TbCuP2 (#119)
functional: PBEsol+SOC
density of electronic states g(E) within roughly 0.2 eV on either side of the Fermi level: 1.929 states/eV per atom
maximum atom-resolved spin moment: 5.623 μB
highest atom-resolved orbital moment m_L in absolute value: 1.637 μB

Ca2PbBr6 (C2/m)
functional: TASK
remark: doubtful
directionally averaged hole effective mass (harmonic mean): 1.692 mₑ

MgZn5O6 (P3m1)
functional: r2SCAN
formation energy per atom: -1.8 eV atom⁻¹

AlB4N5 (Imm2), at 12 GPa
functional: r2SCAN
maximum first-shell Al–neighbour separation r_max: 1.810 Å
ΔV/V: -3.307 %

La2PTe (#123)
functional: SCAN
remark: doubtful: it includes the strain energy of another functional's geometry
formation energy per atom: -1.7 eV atom⁻¹

Y4FeRuNi2 (#139)
functional: PET-OMat-S (machine-learned potential)
softest optical mode frequency at q = 0 (negative if unstable): 80.30 1/cm

SnZrSiGeO7 (#1)
functional: HSE06
remark: without LO-TO splitting
highest optical phonon frequency at Γ: 964 1/cm

Nb5Hf (#12)
functional: HSE06
cell volume per atom: 19 A^3/atom

InGaAsSb (#99), under biaxial strain of +1.5% in the (001) plane, other dimensions fixed
functional: r2SCAN
density of electronic states g(E) within roughly 0.2 eV on either side of the Fermi level: 0.348 states/eV per atom
Fermi velocity averaged over the Fermi surface: 8.301 10⁵ m/s
intraband plasma frequency ω_p (isotropic average): 5.252 eV
free-carrier plasma energy in the ab plane: 6.280 eV
c-axis Drude plasma frequency: 1.967 eV
product of resistivity and electron mean free path, averaged over directions: 17.04 10⁻¹⁶ Ω m²

InAl2P2As (I-4m2), -1.2% uniaxial strain along [110]
functional: r2SCAN
cell volume per atom: 23 A^3/atom

PbMg2ZnSe4 (Pm)
functional: PBEsol
B_0: 36 GPa

Cu2HgSiS4 (#121)
functional: PBEsol
softest optical mode frequency at q = 0 (negative if unstable): 44.42 1/cm
average κ_L at 300 K: 2.162 W m-1 K-1
phonon thermal conductivity perpendicular to the c-axis at 300 K: 2.482 W m-1 K-1
orientation-averaged phonon thermal conductivity at 300 K for isotopically pure material: 2.173 W m-1 K-1

Sn2PtS4Se2 (#12)
functional: r2SCAN+D3(BJ)
remark: without LO-TO splitting
highest optical phonon frequency at Γ: 326 1/cm

HZnOF (#62), applied [100]–[010] shear of +4.5%
functional: HSE06
softest optical mode frequency at q = 0 (negative if unstable): 63.95 1/cm

CaMgPCl (#166)
functional: vdW-DF3-opt1
directionally averaged hole effective mass (harmonic mean): 0.625 mₑ

WTi3Si2Ge2 (#47)
functional: PBEsol
density of electronic states g(E) within roughly 0.2 eV on either side of the Fermi level: 0.572 states/eV per atom
G_H: 61.76 GPa
aggregate Young's modulus Y (VRH): 163.5 GPa
Poisson's ratio (Voigt–Reuss–Hill average): 0.324
longitudinal wave speed c_L in a polycrystal: 5.657 km/s
transverse sound velocity v_t of the polycrystalline aggregate: 2.889 km/s